Computed values

monoclinic barium calcium zinc telluride BaCa3ZnTe5 (Cm) | DFT-PBEsol | average volume per atom 32.1 Å³/atom
orthorhombic ordered Mg0.5Cd0.25Hg0.25S0.5Se0.5 (Pmm2), +1.5% (010) biaxial strain | DFT (r2SCAN) | average volume per atom 26.3 Å³/atom
tetragonal hafnium nickel silicide Hf4NiSi (I422) | DFT-PBEsol | average volume per atom 17.8 Å³/atom
tetragonal cobalt ruthenium silicide Co2RuSi2 (I4/mmm) | PET-OMat-S (machine-learned potential) | average volume per atom 12.4 Å³/atom